Simulation summary

formula & symmetry & method & net magnetization [T] \\
\hline
MnAsO4 & Cc & r²SCAN+U & 0.69 \\